χ-phase Re24Ti5, neutral antisite rhenium on the titanium sublattice (next to 12 Re and 4 Ti), in the rhenium-rich limit, using a cell of 29 atoms | DFT-PBEsol | defect formation enthalpy ΔH_f: 0.46 eV
ordered Ge0.5Si0.5O2(0 0 1) surface (C2, no. 5), t_film = 19.0 Å | DFT-r2SCAN | computed min. direct gap: 3.673 eV
AuCo3Sn4 (P2/m, no. 10) | DFT-PBEsol | electronic DOS in a window of about ±0.4 eV centered on the Fermi energy: 0.747 states/eV per atom
MnFeNi(11-20) surface (P3m1, no. 156), t_film = 4.9 Å | DFT-PBE (remark: doubtful) | vacuum work function: 4.46 eV
delta-molybdenum mononitride (P6_3mc, no. 186), neutral nitrogen monovacancy (site 2 of 2), cell size N_atoms = 32 | DFT-PBE | average outward displacement of the defect's nearest neighbors: 0.029 angstrom | max. displacement of host atoms: 0.098 angstrom
CrTiZrN3 (P3m1, no. 156) | DFT-PBE | electronic DOS in a window of about ±0.4 eV centered on the Fermi energy: 0.392 states/eV per atom | spin polarization ratio near the Fermi energy: -2.27 % | maximum local spin moment: 2.255 μ_B
In2S2Se (C2, no. 5) | DFT-PBE | lattice constant a: 11.70 angstrom | length of lattice vector b: 6.784 angstrom | cell length c: 7.164 angstrom | density: 5.146 g/cc | average nearest-neighbor distance ⟨d_NN⟩: 2.611 angstrom | conventional unit-cell parameter β: 122.2 °
ordered Zr0.5Ti0.5O2(0 0 1) surface (P2/c, no. 13), t_film = 5.1 Å | DFT-PBEsol | average nearest-neighbor distance ⟨d_NN⟩: 1.937 angstrom | extent of the slab's atomic coordinates along the surface normal: 3.501 angstrom | minimum interatomic distance: 1.900 angstrom